GW (G₀W₀@LDA) run on β-cristobalite O2Si (I-42d, #122), -4.5% (110) biaxial strain finished: calculated energy gap = 9.44 eV [lab value: unstrained O2Si (phase not stated): band gap 9.0 eV (indirect)]
r2SCAN+rVV10 run on cubic Br2Ti (Fm-3m, #225) finished: maximum spin magnetic moment on a single atom = 1.718 Bohr magnetons
GLLB-SC run on AgCl6Cs2Sb double perovskite (Fm-3m, #225), +3.6% (111) biaxial strain finished: orientationally averaged effective hole mass (harmonic average) = 0.500 mₑ
PET-OMat-S (machine-learned potential) run on cubic perovskite CaCsF3 finished: directionally averaged lattice thermal conductivity κL at 300 K = 2.667 W/m·K, orientation-averaged phonon thermal conductivity at 300 K for isotopically pure material = 2.680 W/m·K